crystal; space group; system; method; remark; result
Cs3MnCl5; I4/mcm; neutral Cs vacancy (10-fold site), 36-atom cell; DFT (PBEsol); -; "net spin magnetic moment per cell 19 Bohr magnetons; maximum local spin moment 4.134 Bohr magnetons"
Fe2LaPN; Cmcm, orthorhombic; As_P, 1 in 6; DFT (PBEsol); doubtful: the cells may be in different spin or electronic states, so their differences needn't come from the stated change; net spin magnetic moment per cell 0.217 Bohr magnetons
powellite (calcium molybdenum oxide); -; Lu_Ca, 25% Lu; WC; -; "net spin magnetic moment per cell 0.995 Bohr magnetons; maximum local spin moment 0.277 Bohr magnetons"
francium sodium iodide (Fr2Na3I5); C2/m, monoclinic; Mg_Na (6-fold site), 1 in 9; r²SCAN+D3(BJ); -; "net spin magnetic moment per cell 1 Bohr magnetons; maximum local spin moment 0.564 Bohr magnetons"
scandium indium nitride (Sc4In3N7); Immm, orthorhombic; neutral V_Sc (site 2 of 2), 28-atom cell; DFT (r2SCAN); -; "net spin magnetic moment per cell 2.972 Bohr magnetons; maximum local spin moment 0.452 Bohr magnetons"
ordered SrS0.8Se0.2; C2/m, monoclinic; P_S (site 2 of 2), 1 in 12; r²SCAN+D4; -; "net spin magnetic moment per cell 1 Bohr magnetons; maximum local spin moment 0.654 Bohr magnetons"
K2Li3I5; C2/m; neutral Li vacancy (6-fold site), 30-atom cell; DFT (PBEsol); doubtful: the moment doesn't fit the electron count, so bands are partly filled on this k-mesh; "net spin magnetic moment per cell 0.745 Bohr magnetons; maximum local spin moment 0.071 Bohr magnetons"
MgZn5S2Se4; Cm; neutral Zn vacancy (site 3 of 5), 24-atom cell; vdW-DF2; doubtful: the moment doesn't fit the electron count, so bands are partly filled on this k-mesh; "net spin magnetic moment per cell 1.347 Bohr magnetons; maximum local spin moment 0.291 Bohr magnetons"